DFT results

Calculations on the (11-20) surface of NbSBr in R3m with the study of adsorption in HSE06 (starting from r²SCAN's structures) yield a HSE06 adsorption energy of CO of -0.89 eV.

Calculations on TaSBr (001) in #44 with the study of adsorption in HSE06 (starting from r²SCAN's structures) yield a HSE06 adsorption energy of CO of -1.08 eV.

With the study of adsorption in HSE06 (starting from r²SCAN's structures), we obtain for the (001) surface of AgCuZnBr4 in I-4 a HSE06 adsorption energy of CO of -0.60 eV.